| Compound | Symmetry | Functional | ΔE_f [eV/atom] |
|---|---|---|---|
| HfWO4 | Pc | DFT (PBEsol) | -2.6 |